RPBE gives TaN [P-62m, No. 189] (ε phase, (01-10)[2-1-10] shear, other stress components relaxed) (remark: not checked against measurements) an engineering shear strain at the peak stress of 25.4 %.

DFT-PBEsol gives ZrO2 [P21/c, No. 14] (baddeleyite structure, a < b < c, β = 99°, (110)[001] shear, all other stress components relaxed) (remark: not checked against measurements; the crystal gives way abruptly) an engineering shear strain at the peak stress of 16.6 %.

RPBE predicts that Co [Fm-3m, No. 225] (pure shear stress on the (111) plane in the [-1-12] direction) (remark: not checked against measurements; the functionals may not fail in the same way; in PBEsol an instability sets in before the peak) has an engineering shear strain at the peak stress of 31.5 %.

DFT-PBEsol predicts that InP [P63mc, No. 186] (WZ, (0001)[2-1-10] shear loading, other σij = 0) (remark: not checked against measurements) has an engineering shear strain at the peak stress of 28 %.